At the r2SCAN level, an interface-adjacent O vacancy in the SiO2/4H-SiC(11-20) heterostructure (0.6 Å from interface 1 in a-SiO2, coordinated by 2 Si) (remark: one site in one model; shallow levels aren't counted) shows a thermodynamically stable charge state over the entire 4H-SiC band gap of 0.00 e.